Computed values

Within r²SCAN+rVV10, the etch step (*Si)SiCl3 → *SiCl + SiCl2(g) (SiCl2 leaving; once the site has reacted with 2 HCl) on Si0.5Ge0.5(100)-(2×1), with one Cl on each dimer atom (at the Si that starts bonded to Cl at 2.04, Cl at 2.04, Cl at 2.04 and Si at 2.38 Å, whose 2.04 Å bond breaks, whose 2.38 Å bond breaks, 1.22 nm² cell) (remark: includes the strain of a crowded layer; one random arrangement of the alloy) is found to have a Δμz per cell (TS − initial surface, z pointing out of the surface) of -0.02 e Å and a partial atomic charge (Hirshfeld) of the reacting Cl in the transition structure of -0.05 e. The etch step (*Si)2(*SiH)SiH + F2(g) → (*Si)2SiHF + *SiHF (F2 breaking the Si-Si dimer bond; biaxially strained by -2%) on hydrogen-passivated Si(100)-2×1 surface with one hydrogen atom on each dimer atom (lateral cell size: 1.14 nm²) was studied in r²SCAN+rVV10 (remark: the molecule's second half may instead land elsewhere or escape), where its change in outward dipole moment per cell from the initial surface to the adsorbed products equals -0.22 e Å. The reaction N-H* + InCl3 → N-InCl2* + HCl (first ligand exchange) on β-Si3N4(0001) terminated with 6.0 NH2 and 6.0 NH groups per nm² (computational cell spanning 1.50 nm^2) was studied in r²SCAN+rVV10, where its Δμz per cell (z outward, surface after the step minus surface before, any gaseous product removed) equals -1.12 e Å. The etch step *GaF2 + HF(g) → *GaF2-F + H (on 1 As), where F is shared with Ga (HF splitting its H-F bond; once the site has reacted with 2 HF) on clean GaAs(110) (lateral cell size: 1.35 nm²) was studied in r²SCAN+rVV10, where its change in outward dipole moment per cell from the initial surface to the adsorbed products equals 0.00 e Å.